Calculated properties

Formula, Symmetry, Method, Result
C11H12BrClN2O2, P-1, r2SCAN+rVV10, nearest-neighbour bond length d(C–Br) 1.90 Å; nearest-neighbour bond length d(H–Cl) 2.16 Å
LaPd4Cu2Al, R-3m, r2SCAN meta-GGA, nearest-neighbour bond length d(Pd–Al) 2.45 Å; nearest-neighbour bond length d(Pd–Cu) 2.55 Å; nearest-neighbour bond length d(La–Pd) 3.02 Å
YMg4Ni, Pmma, r2SCAN meta-GGA, nearest-neighbour bond length d(Mg–Ni) 2.60 Å; nearest-neighbour bond length d(Y–Ni) 2.75 Å
GdGaF6, R-3, r2SCAN meta-GGA, nearest-neighbour bond length d(Ga–F) 1.89 Å; nearest-neighbour bond length d(Gd–F) 2.23 Å
Rb2Ag2VTe4, C222, r2SCAN+rVV10, nearest-neighbour bond length d(V–Te) 2.61 Å; nearest-neighbour bond length d(Ag–Te) 2.77 Å; nearest-neighbour bond length d(Rb–Te) 3.71 Å
ZrTi4Ru5, P4/mmm, r2SCAN meta-GGA, nearest-neighbour bond length d(Ti–Ru) 2.66 Å; nearest-neighbour bond length d(Zr–Ru) 2.78 Å
Sb2AsSe2, C2/m, r2SCAN+rVV10, shortest As–As distance 2.44 Å; nearest-neighbour bond length d(Sb–Se) 2.57 Å
ordered Rb0.4Na0.6I, C2/m, r2SCAN+rVV10, nearest-neighbour bond length d(Na–I) 3.06 Å; nearest-neighbour bond length d(Rb–I) 3.64 Å